1. MgCu₂Zn₉ (P6/mmm, #191): r2SCAN meta-GGA reflection dip wavelength λ_dip 560 nm, minimum reflectance of the dip 71 %
2. TaRhCu (Imm2, #44): r2SCAN meta-GGA reflection dip wavelength λ_dip 550 nm, minimum reflectance of the dip 50 %
3. ZrTi6Mo2 (P-3m1): r2SCAN meta-GGA reflection dip wavelength λ_dip 440 nm, minimum reflectance of the dip 51 %
4. BaBi2 (C2/m): r²SCAN+rVV10 reflection dip wavelength λ_dip 420 nm, minimum reflectance of the dip 43 %
5. La₄Zn₃Si (P4/mmm, #123): r2SCAN meta-GGA reflection dip wavelength λ_dip 700 nm, minimum reflectance of the dip 57 %
6. La₂Pt₄Ge₃P (Pm, #6): r2SCAN meta-GGA reflection dip wavelength λ_dip 550 nm, minimum reflectance of the dip 39 %
7. CsInH (R3̄m, #166): r²SCAN+rVV10 reflection dip wavelength λ_dip 610 nm, minimum reflectance of the dip 31 %
8. SrMgAgGe₂ (I4̄m2, #119): r2SCAN meta-GGA reflection dip wavelength λ_dip 410 nm, minimum reflectance of the dip 39 %
9. Ni₂ZnGa (Fm3̄m, #225): r2SCAN meta-GGA reflection dip wavelength λ_dip 420 nm, minimum reflectance of the dip 26 %
10. ScTi2ZnC (P4/mmm): r2SCAN meta-GGA reflection dip wavelength λ_dip 670 nm, minimum reflectance of the dip 48 %
11. Sc4Ni3Au (R-3m): r2SCAN meta-GGA reflection dip wavelength λ_dip 500 nm, minimum reflectance of the dip 33 %
12. RbAu4In2 (I4/mcm): r2SCAN meta-GGA reflection dip wavelength λ_dip 480 nm, minimum reflectance of the dip 49 %
13. LaCu₂Sb₂O₄S₂ (I4/mmm, #139): r²SCAN+rVV10 reflection dip wavelength λ_dip 490 nm, minimum reflectance of the dip 20 %
14. Sc₄Ni₂Ir (R3̄m, #166): r2SCAN meta-GGA reflection dip wavelength λ_dip 560 nm, minimum reflectance of the dip 39 %
15. Sc₃Zr₃IrTe₂ (P6̄2m, #189): r2SCAN meta-GGA reflection dip wavelength λ_dip 400 nm, minimum reflectance of the dip 41 %
16. Y₂Zn₅Si (Cmcm, #63): r2SCAN meta-GGA reflection dip wavelength λ_dip 500 nm, minimum reflectance of the dip 48 %
17. Ti2FeNi (P4/mmm): r2SCAN meta-GGA reflection dip wavelength λ_dip 490 nm, minimum reflectance of the dip 48 %
18. Ti₄CuGaN₂ (P6̄m2, #187): r2SCAN meta-GGA reflection dip wavelength λ_dip 600 nm, minimum reflectance of the dip 48 %
19. Mg₂PdAg (P4/mmm, #123): r2SCAN meta-GGA reflection dip wavelength λ_dip 520 nm, minimum reflectance of the dip 56 %
20. Y3Zn2Al7 (R-3m): r2SCAN meta-GGA reflection dip wavelength λ_dip 400 nm, minimum reflectance of the dip 59 %
21. Ge5Se4S (C2/m): r2SCAN meta-GGA reflection dip wavelength λ_dip 410 nm, minimum reflectance of the dip 65 %
22. CaY₂Te₃ (Immm, #71): r²SCAN+rVV10 reflection dip wavelength λ_dip 550 nm, minimum reflectance of the dip 10 %
23. Rh2ZnGe (Fm-3m): r2SCAN meta-GGA reflection dip wavelength λ_dip 690 nm, minimum reflectance of the dip 45 %
24. Rh₃H₈ (Pm3̄m, #221): r2SCAN meta-GGA reflection dip wavelength λ_dip 460 nm, minimum reflectance of the dip 40 %